| compound | symmetry | theory | remark | result |
|---|---|---|---|---|
| ErNiGe3 | Cmmm | DFT (r2SCAN) | 4f moments left out | net spin moment 0.00 μ_B/atom |
| YbCs2I2Br2(201) surface | Cmmm, #65 | r2SCAN+rVV10 | - | specific surface energy 0.21 J m⁻² |
| Si: the Si(001) surface with 1 B, 1 C, 1 Si and 1 H added, structure 46a71d | - | DFT (r2SCAN) | - | total energy change from the initial state -0.58 eV |
| Si:P ([P] = 3.5×10¹⁴ cm⁻³) | - | effective-mass theory with HSE06 parameters and dopant level, in ionisation statistics | - | carrier freeze-out point 52.8 K |